Formula; Space group; Case; Theory; Cubic forces at classical thermal displacements percent of harmonic; Four phonon percent of heat carrying phonons scattering; Tunnelling percent of conductivity
rhombohedral YCaAsSe; R3m, no. 160; at a temperature of 600 K; r2SCAN+rVV10; 24; 16; 3
monoclinic titanium chloride (TiCl3); C2/c, no. 15; at a temperature of 300 K; r2SCAN+U+rVV10; 20; 13; 7